Calculations on Ir (Fm-3m) (under a constant hydrostatic pressure of 4 GPa, in tension along [100], other stresses relaxed, stress and strain counted from the hydrostatic state) with r2SCAN meta-GGA yield a transverse strain ε⊥ orthogonal to [010] and the load under an applied tensile strain of 1% of -0.3 %, a transverse strain ε⊥ orthogonal to [010] and the load under an applied tensile strain of 2.5% of -0.7 %, a transverse strain ε⊥ orthogonal to [010] and the load under an applied tensile strain of 5% of -1.3 %, a transverse strain ε⊥ orthogonal to [010] and the load under an applied tensile strain of 7.5% of -1.8 % and a transverse strain ε⊥ orthogonal to [010] and the load under an applied tensile strain of 10% of -2.3 %.

Calculations on Si (Fd-3m) (under a constant hydrostatic pressure of 8 GPa, in tension along [111], other stresses relaxed, stress and strain counted from the hydrostatic state) with r2SCAN meta-GGA yield a transverse strain ε⊥ orthogonal to [11̄0] and the load under an applied tensile strain of 15% of -2.6 %, a transverse strain ε⊥ orthogonal to [11̄0] and the load under an applied tensile strain of 17.5% of -2.9 %, a transverse strain ε⊥ orthogonal to [11̄0] and the load under an applied tensile strain of 20% of -3.2 %, a transverse strain ε⊥ orthogonal to [11̄0] and the load under an applied tensile strain of 22.5% of -3.7 %, a transverse strain ε⊥ orthogonal to [11̄0] and the load under an applied tensile strain of 25% of -4.2 % and a transverse strain ε⊥ orthogonal to [11̄0] and the load under an applied tensile strain of 27.5% of -4.7 %.

Calculations on GaN (P6₃mc, #186) (wurtzite structure, in compression along [10-10], other stresses relaxed) with r2SCAN meta-GGA yield a strain perpendicular to both the compression axis and [1̄21̄0] at 0.8% axial shortening of 0.1 %, a strain perpendicular to both the compression axis and [1̄21̄0] at 2% axial shortening of 0.3 %, a strain perpendicular to both the compression axis and [1̄21̄0] at 4% axial shortening of 0.5 %, a strain perpendicular to both the compression axis and [1̄21̄0] at 6% axial shortening of 0.7 %, a strain perpendicular to both the compression axis and [1̄21̄0] at 8% axial shortening of 0.9 % and a strain perpendicular to both the compression axis and [1̄21̄0] at 10% axial shortening of 1.0 %.

Calculations on W (Im-3m) (under a constant hydrostatic pressure of 8 GPa, in tension along [100], other stresses relaxed, stress and strain counted from the hydrostatic state) with r2SCAN meta-GGA yield a transverse strain ε⊥ orthogonal to [010] and the load under an applied tensile strain of 15% of -4.5 % and a transverse strain ε⊥ orthogonal to [010] and the load under an applied tensile strain of 17.5% of -5.4 %.